DFT results

Calculations on Si2H6* dissociation to 2 SiH3* on Ru(0001) pre-covered with 5.9 O atoms/nm² (1.02 nm² of surface per periodic cell) with harmonic transition-state theory on optB88-vdW//rev-vdW-DF2 (remark: the same calculation in rev-vdW-DF2 missed its lab check on clean surfaces' barriers; an adsorbate has partly split; it may split as it lands) yield a base-10 logarithm of the forward reaction rate constant in s⁻¹ at 200 °C of 7.3, a base-10 logarithm of the forward reaction rate constant in s⁻¹ at 300 °C of 8.3 and a base-10 logarithm of the forward reaction rate constant in s⁻¹ at 400 °C of 9.0. Calculations on Mo(NO)(ads) → Mo(ads) + NO(ads) on Mo(321) with harmonic transition-state theory on r2SCAN+rVV10//rev-vdW-DF2 (remark: the same calculation in rev-vdW-DF2 missed its lab check on barriers; a ligand is bound by another atom than usual) yield a base-10 logarithm of the forward reaction rate constant in s⁻¹ at 200 °C of 6.5, a base-10 logarithm of the forward reaction rate constant in s⁻¹ at 300 °C of 7.7 and a base-10 logarithm of the forward reaction rate constant in s⁻¹ at 400 °C of 8.5. With harmonic transition-state theory on RPBE//rev-vdW-DF2, we obtain for the reaction SiHF* → SiF* + H* on Ir(211) (remark: the saddle is mainly another motion than the bond's breaking) a base-10 logarithm of the forward reaction rate constant in s⁻¹ at 200 °C of 10.7, a base-10 logarithm of the forward reaction rate constant in s⁻¹ at 300 °C of 11.0, a base-10 logarithm of the forward reaction rate constant in s⁻¹ at 400 °C of 11.2 and a log10 kb (s⁻¹ per site, unit coverages) at 300 °C of -1.8. Calculations on the reaction (Cp)* → cyclo[CCHCHCHCH]* + H* on Rh(111) precovered with 3.0 I per nm² (1.01 nm² cell) with harmonic transition-state theory on rev-vdW-DF2 (remark: this method missed its lab check on clean surfaces' barriers) yield a base-10 logarithm of the forward reaction rate constant in s⁻¹ at 200 °C of 2.1, a base-10 logarithm of the forward reaction rate constant in s⁻¹ at 300 °C of 4.0, a base-10 logarithm of the forward reaction rate constant in s⁻¹ at 400 °C of 5.4 and a log10 kb (s⁻¹ per site, unit coverages) at 300 °C of 8.9. Calculations on CH3CH(CH3)NCHCNCH(CH3)CH3* → CH3CH(CH3)NCHC* + CH3CH(CH3)N* on Si-terminated CoSi2(111) with harmonic transition-state theory on RPBE//rev-vdW-DF2 yield a base-10 logarithm of the forward reaction rate constant in s⁻¹ at 200 °C of 0.7, a base-10 logarithm of the forward reaction rate constant in s⁻¹ at 300 °C of 2.9, a base-10 logarithm of the forward reaction rate constant in s⁻¹ at 400 °C of 4.4 and a log10 kb (s⁻¹ per site, unit coverages) at 300 °C of 5.6.